crystal & symmetry & system & theory & remark & enthalpy relative to the R$\bar{3}$m phase [meV per atom] \\
\hline
1T-TiSe$_2$ & - & under a pressure of 4 GPa, starting symmetry P$\bar{3}$c1 & RPA@r2SCAN & - & -91.13 \\
Se & C2/m & at 8 GPa & rVV10 & doubtful: the k-mesh, or the interpolation on it, may be too coarse & 18.62 \\